First-principles data

Crystal, Case, Functional, Remark, Result
"hydroxylated monoclinic HfO2(001), with 7.6 bridging OH per nm²", "Cl atom (in AlCl2; bonded to Al, and to Hf of the surface; accepting an H bond from O) of the adsorbed product of the step O-H* + AlCl3 → O-AlCl2* + HCl, coverage 0.95 per nm²", r2SCAN ΔSCF on r2SCAN+rVV10 geometries, not checked against measurements; the product may have lower forms, Cl 2p3/2 BE shift (reference: Cl attached to Al in AlCl3 vapor) -2.65 eV; initial-state term of ΔEB(Cl 2p3/2) relative to Cl attached to Al in AlCl3 gas -1.11 eV; screening contribution to the Cl 2p3/2 binding energy shift with respect to Cl bound to Al in gaseous AlCl3 -1.54 eV
clean Ta(110) surface, "Cl atom (in BCl2; bonded to B, and to 3 Ta of the surface) of the adsorbed product of the step BCl3 → BCl2* + Cl*, surface concentration Γ = 0.81 nm⁻²", PBEsol ΔSCF on r2SCAN+rVV10 geometries, not checked against measurements; the product may have lower forms, Cl 2p3/2 binding energy shift relative to Cl bonded to B in gas-phase BCl3 (work function of the adsorbate-free surface added) -1.77 eV